First-principles data

Compound & Case & Theory & Remark & Result \\
\hline
4-atom Zn cluster on the bare InP(110) surface & lowest-energy isomer identified, without surface reaction & DFT (PBEsol) & the same calculation in r2SCAN+rVV10 missed its lab check; the flat form isn't level & formation energy per metal atom (reference: bulk metal) 0.56 eV; average binding energy per atom of the supported cluster, free-atom reference (positive = bound) 1.03 eV; E$_{frag}$ (2 + 2 atoms, fragments adsorbed) 0.24 eV \\
Re_3/ML-MoS$_{2}$ (ML = monolayer) & lowest-energy isomer identified, without surface reaction & DFT (PBEsol) & the same calculation in r2SCAN+rVV10 missed its lab check; rests on an intact structure that is metastable against reacting with the surface & formation energy per metal atom (reference: bulk metal) 4.01 eV; average binding energy per atom of the supported cluster, free-atom reference (positive = bound) 4.78 eV \\